Calculated properties

According to r²SCAN+rVV10, a free-standing (001) film of 6 cation layers cut from θ (C2/m) Al2O3 (indexed on a 11.8 × 2.9 × 5.6 Å cell, 2×1 cell, with 1 NH3 taken up on each face per 34 Å² cell) (remark: not checked against measurements) has an effective coordination number in cation layer 1 (counted from the surface, mean of both faces) of 4.7, an effective coordination number in cation layer 2 (counted from the surface, mean of both faces) of 4.9 and an effective coordination number in cation layer 3 (counted from the surface, mean of both faces) of 4.9.
According to r²SCAN+rVV10, a substrate-free ZrO2 film with a thickness of 3 cation layers, cut parallel to the (001) plane of the polar Pca21 crystal (polar axis c, 1×2 cell, with 1 × (O²⁻ added on the positive face and O²⁻ taken off on the negative face) per 53 Å² cell) (remark: not checked against measurements; it may have no barrier to the lower form; only metastable) has an effective coordination number in cation layer 1 (counted from the polarization's positive face) of 4.7, an effective coordination number in cation layer 2 (counted from the polarization's positive face) of 6.5 and an effective coordination number in cation layer 3 (counted from the polarization's positive face) of 5.0.
At the r²SCAN+rVV10 level, a free-standing (001) film of 4 cation layers cut from polar orthorhombic (Pca21) Hf0.5Zr0.5O2 (polar axis c, Hf and Zr in alternate planes, with 1 × (F⁻ added on the positive face and O replaced by F on the negative face) per 26 Å² cell) (remark: not checked against measurements) shows an effective coordination number in cation layer 1 (counted from the polarization's positive face) of 5.3, an effective coordination number in cation layer 2 (counted from the polarization's positive face) of 6.9, an effective coordination number in cation layer 3 (counted from the polarization's positive face) of 6.6 and an effective coordination number in cation layer 4 (counted from the polarization's positive face) of 5.8.
According to r²SCAN+rVV10, a free-standing (100) film of 6 cation layers cut from monoclinic (P21/c) HfO2 (with 1 H2O taken up on each face per 27 Å² cell) (remark: not checked against measurements) has an effective coordination number in cation layer 1 (counted from the surface, mean of both faces) of 6.0, an effective coordination number in cation layer 2 (counted from the surface, mean of both faces) of 6.7 and an effective coordination number in cation layer 3 (counted from the surface, mean of both faces) of 6.8.
According to r²SCAN+rVV10, the 10-cation-layer rutile (P42/mnm) TiO2(001) slab in vacuum (2×2 cell, with 2 NH3 taken up on each face per 84 Å² cell) (remark: not checked against measurements) has an effective coordination number in cation layer 1 (counted from the surface, mean of both faces) of 4.1, an effective coordination number in cation layer 2 (counted from the surface, mean of both faces) of 4.6, an effective coordination number in cation layer 3 (counted from the surface, mean of both faces) of 5.5, an effective coordination number in cation layer 4 (counted from the surface, mean of both faces) of 5.5 and an effective coordination number in cation layer 5 (counted from the surface, mean of both faces) of 5.7.
According to r²SCAN+rVV10, a free-standing (100) film of 5 cation layers cut from rock salt (Fm-3m) AlN (bare) (remark: not checked against measurements) has an effective coordination number in cation layer 1 (counted from the surface, mean of both faces) of 5.0, an effective coordination number in cation layer 2 (counted from the surface, mean of both faces) of 6.0 and an effective coordination number in cation layer 3 (counted from the surface, mean of both faces) of 6.0.
At the r²SCAN+rVV10 level, an unsupported slab model of β-Ga2O3(-201) built from 6 cation layers of the C2/m crystal (indexed on a 12.2 × 3.0 × 5.8 Å cell, 2×1 cell, with 1 NH3 taken up on each face per 45 Å² cell) (remark: not checked against measurements; sensitive to the arrangement of H) shows an effective coordination number in cation layer 1 (counted from the face with the higher vacuum level) of 4.8, an effective coordination number in cation layer 2 (counted from the face with the higher vacuum level) of 4.7, an effective coordination number in cation layer 3 (counted from the face with the higher vacuum level) of 4.9, an effective coordination number in cation layer 4 (counted from the face with the higher vacuum level) of 4.9, an effective coordination number in cation layer 5 (counted from the face with the higher vacuum level) of 4.7 and an effective coordination number in cation layer 6 (counted from the face with the higher vacuum level) of 4.8.
According to r²SCAN+rVV10, the 6-cation-layer rutile (P42/mnm) GeO2(100) slab in vacuum (bare) (remark: not checked against measurements) has an effective coordination number in cation layer 1 (counted from the surface, mean of both faces) of 4.8, an effective coordination number in cation layer 2 (counted from the surface, mean of both faces) of 6.0 and an effective coordination number in cation layer 3 (counted from the surface, mean of both faces) of 6.0.
According to r²SCAN+rVV10, a free-standing wurtzite (P6_3mc) ZnO(10-10) slab with 6 cation layers (2×1 cell, with 2 × (O replaced by 2 F) on each face per 34 Å² cell) (remark: not checked against measurements) has an effective coordination number in cation layer 1 (counted from the surface, mean of both faces) of 4.0, an effective coordination number in cation layer 2 (counted from the surface, mean of both faces) of 4.0 and an effective coordination number in cation layer 3 (counted from the surface, mean of both faces) of 4.0.
At the r²SCAN+rVV10 level, a free-standing (0001) film of 3 cation layers cut from wurtzite (P63mc) GaN (2×2 cell, with 1 × (N³⁻ added on the positive face and N³⁻ taken off on the negative face) per 35 Å² cell) (remark: not checked against measurements) shows an effective coordination number in cation layer 1 (counted from the polarization's positive face) of 3.7, an effective coordination number in cation layer 2 (counted from the polarization's positive face) of 3.9 and an effective coordination number in cation layer 3 (counted from the polarization's positive face) of 3.1.